Ni9PdSb2 [P4/mmm, #123], antimony-121 Mössbauer spectra | r²SCAN | isomer shift (IS) at the Sb site relative to InSb 3.07 mm/s | Sb Mössbauer quadrupole coupling constant e²qQ -0.11 mm/s | principal component of the electric field gradient at the antimony site 0.25 ×10²¹ V/m² | EFG asymmetry parameter η at the Sb site 0.00
BaPt2SnSb [P21/m, #11], antimony-121 Mössbauer spectra | r²SCAN | isomer shift (IS) at the Sb site relative to InSb 0.89 mm/s | Sb Mössbauer quadrupole coupling constant e²qQ -2.35 mm/s | principal component of the electric field gradient at the antimony site 5.35 ×10²¹ V/m² | EFG asymmetry parameter η at the Sb site 0.11
Ti4ZnC2Sb [P-6m2, #187], antimony-121 Mössbauer spectra | r²SCAN | isomer shift (IS) at the Sb site relative to InSb -0.22 mm/s | Sb Mössbauer quadrupole coupling constant e²qQ 12.51 mm/s | principal component of the electric field gradient at the antimony site -28.5 ×10²¹ V/m² | EFG asymmetry parameter η at the Sb site 0.00
Tl3Mg2SbTe6 [C2/m, #12], antimony-121 Mössbauer spectra | r2SCAN+rVV10 | isomer shift (IS) at the Sb site relative to InSb -5.32 mm/s | Sb Mössbauer quadrupole coupling constant e²qQ 0.78 mm/s | principal component of the electric field gradient at the antimony site -1.78 ×10²¹ V/m² | EFG asymmetry parameter η at the Sb site 0.06